First-principles data

monoclinic HfO2 in P21/c, In on Hf's site, net spin 2 μB at charge +1 and 1 μB at charge 0; DD-r²SCAN (remark: the same atoms are lower as another defect; such values missed their lab check); effective vibrational quantum ħΩ at charge +1 along the generalized coordinate Q between charge states +1 and 0 26 meV; relaxation energy in charge state 0, from the equilibrium geometry of charge state +1 1.26 eV; Huang–Rhys factor on the q = 0 potential energy surface, starting from the q = +1 structure 38; effective vibrational quantum ħΩ at charge 0 along the generalized coordinate Q between charge states +1 and 0 29 meV; 0 K emission peak width (FWHM) for capture of a CBM electron by the +1 charge state 0.51 eV